Calculated properties

With LAK, we obtain for the (001) face of monoclinic ditantalum pentoxide (C2/m, monoclinic) (13.8 Å thin film) an electron affinity of 3.91 eV. In the lab, Ta2O5 (phase not stated) shows an electron affinity of 3.2 eV.
With SCAN, we obtain for the (112̄0) face of rhombohedral Mg₄SSe₃ (R3m, rhombohedral) (10.3 Å thin film) an electron affinity of 2.98 eV.
With PBE, we obtain for the (11-20) surface of ScGaN2 (R-3m) (9.3 Å film) an electron affinity of 2.79 eV.
Calculations on a sheet of WMoS4 (Cm) (1 layer) with LDA yield an electron affinity of 4.28 eV.
Calculations on the (110) face of orthorhombic GeSiO₄ (C222₁, orthorhombic) (15.0 Å thin film) with LDA yield an electron affinity of 4.72 eV.
Calculations on the (112̄0) face of trigonal AlB₂P₂As (P3m1, trigonal) (8.3 Å thin film) with r2SCAN yield an electron affinity of 4.66 eV.
Calculations on a sheet of WSeTe (P-3m1) (3 layers) with HSE06@PBE (remark: doubtful) yield an electron affinity of 3.84 eV.
With rev-vdW-DF2, we obtain for the (112̄0) face of rhombohedral In₅P₂As₃ (R3m, rhombohedral) (4.3 Å thin film) an electron affinity of 3.77 eV.
With PBEsol, we obtain for a sheet of Bi2Sb2As2Se2Te7 (remark: doubtful) an electron affinity of 4.75 eV.
With LDA, we obtain for a 2D form of monoclinic Mo₃S₅Se (Cm, monoclinic) (number of layers: 1) (remark: doubtful) an electron affinity of 4.49 eV.
Calculations on the (010) face of monoclinic TaNbO₅ (P2₁/m, monoclinic) (7.7 Å thin film) with PBE yield an electron affinity of 3.96 eV.
With PBEsol, we obtain for the (100) face of β-BaZn₂P₂ (4.0 Å thin film) an electron affinity of 2.26 eV.
With HSE06@PBE, we obtain for the (010) face of monoclinic CdHg₂ZnS₄ (Cm, monoclinic) (8.2 Å thin film) an electron affinity of 4.44 eV.
Calculations on the (001) face of monoclinic cadmium hafnate (C2/m, monoclinic) (14.1 Å thin film) with r2SCAN yield an electron affinity of 3.33 eV.
With PBEsol, we obtain for a 2D form of InGaS₂ (remark: doubtful) an electron affinity of 4.55 eV.
Calculations on the (001) surface of scheelite-type YVO4 (I41/a) (5.6 Å film) with r2SCAN yield an electron affinity of 4.13 eV.
Calculations on the (101̄0) face of trigonal Cu₂InAlO₄ (P3̄m1, trigonal) (8.0 Å thin film) with LDA yield an electron affinity of 4.91 eV.
With PBEsol, we obtain for the (001) surface of HfVO4 (P21) (9.9 Å film) an electron affinity of 2.74 eV.
Calculations on a 2D form of monoclinic SnGeS₄ (P2/m, monoclinic) (thickness of 2 layers) with LDA yield an electron affinity of 5.73 eV.
Calculations on the (100) face of tetragonal RbTlO (P4/nmm, tetragonal) (10.2 Å thin film) with HSE06@PBE yield an electron affinity of 2.84 eV.
With PBEsol, we obtain for the (112̄0) face of trigonal Rb₂PtC₂ (P3̄m1, trigonal) (8.2 Å thin film) an electron affinity of 1.89 eV.
With HSEsol, we obtain for the (010) face of monoclinic In₃GaN₄ (Cm, monoclinic) (3.4 Å thin film) an electron affinity of 3.94 eV.
Calculations on the (001) face of monoclinic aluminum orthotantalate (P2/c, monoclinic) (7.3 Å thin film) with r2SCAN yield an electron affinity of 3.48 eV.
With PBEsol, we obtain for the (110) face of γ-copper monoiodide (8.4 Å thin film) an electron affinity of 2.99 eV. As measured, CuI (F-43m) has an electron affinity of 3 eV.
Calculations on the (100) face of orthorhombic GaAl₂P₃ (Imm2, orthorhombic) (7.7 Å thin film) with PBEsol yield an electron affinity of 4.40 eV.
Calculations on a 2D form of 4H-stannic selenide (P6₃mc, hexagonal) (thickness of 3 layers) with PBE+D3(BJ) (remark: doubtful) yield an electron affinity of 5.35 eV. When SnSe2 (P-3m1) is measured, the electron affinity is 5.18 eV (n-type).
Calculations on the (112̄0) face of rhombohedral InVC₂ (R3m, rhombohedral) (6.8 Å thin film) with HSEsol yield an electron affinity of 3.54 eV.
With LDA, we obtain for the (101̄0) face of hexagonal Ge₃Si (P6₃mc, hexagonal) (slab thickness 3.5 Å, H-passivated) an electron affinity of 3.52 eV.
With LDA, we obtain for a sheet of ScGe2SbSe5 (P3m1) (1 layer) (remark: doubtful) an electron affinity of 4.44 eV.
With r²SCAN+rVV10, we obtain for a 2D form of monoclinic MoCrO₅S (Pm, monoclinic) (number of layers: 1) (remark: doubtful) an electron affinity of 6.43 eV.
Calculations on the (112̄0) face of trigonal MgHgZnTe₃ (P3m1, trigonal) (4.5 Å thin film) with PBEsol yield an electron affinity of 3.35 eV.
Calculations on the (100) face of orthorhombic GaAl₄As₅ (Imm2, orthorhombic) (8.1 Å thin film) with RPBE (remark: doubtful: the k-points may have missed a band edge, or a crossing of bands) yield an electron affinity of 3.84 eV.